{"formula": "5-layer stack of BN in Ab Bc Ab Bc Ab stacking", "case": "site order: bottom to top, uppercase = anion", "xc": "HSE06 on r2SCAN+rVV10 geometries", "remark": "not checked against measurements", "mean on-site electrostatic potential of layer 2 with respect to that of layer 1 (layers labeled from the bottom) [mV]": 129.8, "mean on-site electrostatic potential of layer 3 with respect to that of layer 2 (layers labeled from the bottom) [mV]": -110.0, "mean on-site electrostatic potential of layer 4 with respect to that of layer 3 (layers labeled from the bottom) [mV]": 110.0, "mean on-site electrostatic potential of layer 5 with respect to that of layer 4 (layers labeled from the bottom) [mV]": -129.8}
{"formula": "few-layer MoS₂ (4 layers, stacking order AbA CaC AcA CbC)", "case": "site order: bottom to top, uppercase = anion", "xc": "LDA", "remark": "not checked against measurements", "mean on-site electrostatic potential of layer 2 with respect to that of layer 1 (layers labeled from the bottom) [mV]": 93.8, "mean on-site electrostatic potential of layer 3 with respect to that of layer 2 (layers labeled from the bottom) [mV]": 0.0, "mean on-site electrostatic potential of layer 4 with respect to that of layer 3 (layers labeled from the bottom) [mV]": -93.7}